Task: estimate the PBEsol ΔSCF on r2SCAN+rVV10 geometries result for a surface Hf atom (bonded to 6 O, and to O of the adsorbate; 3.8 Å below the adsorbate-free surface's top heavy atom) beside reacted MoO2Cl2 (split into ClMoO2 (on Hf and O) and Cl (on Hf)) on amorphous HfO2 with 6.7 F per nm² (coverage 0.84 per nm²) (remark: its lab check passed, but had no case like this; one small patch, and a learned potential made the glass; the surface is metastable, as it has a lower form; other products may be lower; less sure for a transition metal in a compound).
Answer: ΔEB(Hf 4f7/2) relative to the substrate line 0.21 eV

Q: What does PBEsol ΔSCF on r2SCAN+rVV10 geometries give for a Hf atom (in C6H18HfN3; bonded to 3 N, and to O of the surface) of the adsorbed product of the step O-H* + Hf(NMe2)4 → O-Hf(NMe2)3* + HNMe2 on OH/NH-terminated β-Si3N4(0001) with 6.0 OH nm⁻² and 6.0 NH nm⁻² (surface coverage 0.67 nm⁻²) (remark: not checked against measurements; the surface is metastable, as it has a lower form; the product may have lower forms; less sure for a transition metal in a compound)?
A: The Hf 4f7/2 core-level shift referenced to Hf bound to 4 N in gaseous TDMAH is 0.58 eV.

Task: estimate the PBEsol ΔSCF on r2SCAN+rVV10 geometries result for a Hf atom (bonded to 4 Cl, and to F of the surface) of intact adsorbed HfCl4 on amorphous SiO2 with 4.1 F per nm² (coverage 0.69 per nm²) (remark: not checked against measurements; one small patch, and a learned potential made the glass; the surface is metastable, as it has a lower form; less sure for a transition metal in a compound).
Answer: Hf 4f7/2 core-level shift with respect to Hf bound to 4 Cl atoms in gaseous HfCl4 -0.68 eV